DFT results

compound	symmetry	functional	remark	formation energy [eV/atom]
HfTi	Cm, #8	optB86b-vdW	doubtful: it includes the strain energy of another functional's geometry	0.0
inverse spinel Mg2SnO4	Imma	PBE	-	-2.3